Within r²SCAN+D3(BJ)-ATM+SOC, monoclinic cesium rubidium gold iodide CsRb₅Au₄I₂ (space group #5) is found to have a ΔH_mix relative to Cs₃Au₂I (Immm) and Rb₃Au₂I (Immm) of 1.041 meV per atom.